beta-tantalum oxynitride by r2SCAN => hole effective mass at 7° from the normal to the ab plane 0.81 m_e, hole effective mass at 7° from the a axis 1.8 m_e, hole effective mass along the b axis 3.9 m_e
Ni2BaF8 (C2, #5) by r2SCAN+U => Ni quadrupolar coupling magnitude 24.8 MHz, maximum nickel nuclear quadrupole resonance (NQR) frequency 12.6 MHz
RhPtZn4Si2 (P-6m2) by r2SCAN => orbital-resolved DOS at EF for Rh 4d (eV⁻¹ per Rh atom) 0.20, orbital-resolved DOS at EF for Pt 5d (eV⁻¹ per Pt atom) 0.11, orbital-resolved DOS at EF for Zn 3d (eV⁻¹ per Zn atom) 0.005, orbital-resolved DOS at EF for Si 3p (eV⁻¹ per Si atom) 0.24
C8H10O3 (P-1, #2) by r2SCAN+rVV10 => calculated energy band gap 3.5 eV